SrMgAgAl₂ (space group Imm2, orthorhombic), neutral Al vacancy (5-fold site), 25-atom cell; mBEEF; average DOS within approximately ±0.4 eV of the Fermi level 0.481 states/eV per atom
cubic Y2O3 (space group Ia-3), Na substituting for Y (site 1 of 2), 1 in 16; LDA; total spin moment ms of the cell 1.992 μ_B; maximum spin magnetic moment on a single atom 0.146 μ_B
Cs₆Na₃Ir₃O₂Cl₁₆ (space group P1, triclinic), close pair; r2SCAN+D3(BJ); total spin moment ms of the cell 2 μ_B; maximum spin magnetic moment on a single atom 0.707 μ_B; pair association energy (negative favors association) -0.411 eV
Ti3Si4C7 (space group R3m); GGA-PBEsol; Voigt–Reuss–Hill shear modulus 53.79 GPa; polycrystalline Young's modulus (Hill) 147.8 GPa; stiffness matrix element C11 365.1 GPa; stiffness matrix element C12 116.3 GPa
GaAl5As4Sb2 (space group P2), neutral Ga-on-As antisite (site 1 of 3), 24-atom cell; HSE; theoretical widest band gap in the vicinity of the Fermi level 0.305 eV; theoretical energy gap between occupied and unoccupied states 0.000 eV
K₈Na₃Tl₁₃ (space group R3̄m, rhombohedral), neutral Tl vacancy (next to 5 K, 1 Na and 6 Tl), 24-atom cell, from the pure elements; HSE (remark: doubtful: it includes the strain energy of another functional's geometry); energy of formation 1.00 eV
Ca₂NbN₃ (space group C2/c, monoclinic), (001) facet, 10.5 Å film; HSE; theoretical bandgap energy 2.58 eV
ScAg₈Zn₂, slab cut parallel to the (110) plane, about 8 Å thick (on the ordered crystal's own axes), with Cd for the outermost Ag; GGA-PBEsol; average DOS within approximately ±0.2 eV of the Fermi level 0.454 states/eV per atom
LaCu2F6 (space group C2/m), (110) surface, 7.4 Å film; r²SCAN; mean nearest-neighbor separation 2.007 Å; height difference between the highest and lowest nuclei in the film 5.945 Å; min. internuclear distance 1.892 Å
CaRhIrSn₂ (space group P4/nmm, tetragonal), In incorporated on the Sn sublattice (5-fold site), 12.5% In; r²SCAN; average DOS within approximately ±0.4 eV of the Fermi level 0.444 states/eV per atom
In₅N₃P₂ (space group Cm, monoclinic); BEEF-vdW; average DOS within approximately ±0.4 eV of the Fermi level 0.089 states/eV per atom
Sc₄AgZn (space group P4/mmm, tetragonal), (110) facet, 6.9 Å film; r2SCAN+rVV10; average DOS within approximately ±0.2 eV of the Fermi level 1.290 states/eV per atom
Z phase (NbCrN); r2SCAN-L; average DOS within approximately ±0.2 eV of the Fermi level 0.398 states/eV per atom
tetragonal tungstia (space group P4/ncc, tetragonal), Co incorporated on the W sublattice, 1 in 8; HSE (remark: doubtful: it includes the strain energy of another functional's geometry); substitutional energy 9.39 eV
ScRu₄Sn₃ (space group I4/mmm, tetragonal), (100) facet, 4.5 Å film; HSE; electron work function 4.57 eV
TeSe5 (space group C2), neutral Te vacancy, 36-atom cell; vdW-DF-cx (remark: doubtful); total spin moment ms of the cell 0.127 μ_B; maximum spin magnetic moment on a single atom 0.034 μ_B
Lu₂Ir₂O₇ (space group Fd3̄m, cubic), neutral O vacancy (next to 2 Ir), 44-atom cell, from the pure elements; r2SCAN+rVV10; energy of formation 3.72 eV
Ba₂In (space group Pnma, orthorhombic), (100) facet, 7.8 Å film; r²SCAN; mean nearest-neighbor separation 3.616 Å; height difference between the highest and lowest nuclei in the film 7.480 Å; min. internuclear distance 3.460 Å
InGaAlSb₃ (space group P2, monoclinic), Ti incorporated on the In sublattice, 1 in 4; MS1; total spin moment ms of the cell 1 μ_B; maximum spin magnetic moment on a single atom 0.937 μ_B
Cd2Zn3S5 (space group C2), (100) surface, 4.4 Å film; PET-MAD-S 1.6 (machine-learned potential); surface energy 0.79 J m⁻²
Mo₇Ag (space group P4/mmm, tetragonal), neutral Mo vacancy (site 3 of 3), 32-atom cell; r²SCAN; average DOS within approximately ±0.4 eV of the Fermi level 0.831 states/eV per atom
SrAu₄In (space group F4̄3m, cubic); GGA-PBEsol; bulk elastic modulus 99 GPa
VMo₆ (space group R3̄m, rhombohedral), (101̄1) facet, 7.5 Å film; r2SCAN+rVV10; surface energy 3.73 J m⁻²
ScO2 (space group C2/m), (010) surface, 6.7 Å film; r2SCAN+D3(BJ); surface energy 1.76 J m⁻²